At the r2SCAN+rVV10 level, tetragonal Hg₄Na₈Rb (space group I4/mmm, no. 139) shows a D_calc of 4.63 g/cm^3, an energy relative to the most stable decomposition products of 21 meV atom⁻¹, a cohesive energy of 1.13 eV/atom and a N(EF) of 0.44 per eV per atom.
At the r²SCAN level, SrSc2Pt3 (space group P4/mmm) shows a D_calc of 10.65 g/cm^3, a cohesive energy of 5.64 eV/atom and a N(EF) of 0.53 per eV per atom.
At the r²SCAN level, tetragonal GaAg₂BS₄ (space group I-4, no. 82) shows a D_calc of 4.69 g/cm^3, an energy relative to the most stable decomposition products of 20 meV atom⁻¹ and a cohesive energy of 3.81 eV/atom.
According to r²SCAN, rhombohedral SnGa₂ZnO₆ (space group R3, no. 146) has a D_calc of 6.65 g/cm^3, an energy relative to the most stable decomposition products of 88 meV atom⁻¹ and a cohesive energy of 4.59 eV/atom.
At the r²SCAN level, tetragonal PtCa₂N₂ (space group I4/mmm, no. 139) shows a D_calc of 6.27 g/cm^3, an energy relative to the most stable decomposition products of -12 meV atom⁻¹ and a cohesive energy of 4.75 eV/atom.
At the r2SCAN+rVV10 level, AcFeN2 (space group P4/nmm) shows a D_calc of 8.94 g/cm^3, an energy relative to the most stable decomposition products of 142 meV atom⁻¹, a cohesive energy of 5.44 eV/atom and a N(EF) of 0.01 per eV per atom.
According to r²SCAN, tetragonal GaBe₂Hf₂ (space group P4/mbm, no. 127) has a D_calc of 9.94 g/cm^3, an energy relative to the most stable decomposition products of -11 meV atom⁻¹, a cohesive energy of 5.03 eV/atom and a N(EF) of 0.34 per eV per atom.
At the r²SCAN level, Hf2Fe7 (space group C2/m) shows a D_calc of 10.10 g/cm^3, an energy relative to the most stable decomposition products of 32 meV atom⁻¹, a cohesive energy of 5.21 eV/atom and a N(EF) of 0.54 per eV per atom.